Computed values

1. pseudomorphic Mg on bare cubic TaN(100): r2SCAN+rVV10 (remark: this method missed its lab check on wetting; includes a change of the substrate itself; a soft, vacancy-free slab, unlike the real crystal) energy per atom to add monolayer 3 from the unstrained bulk metal 0.04 eV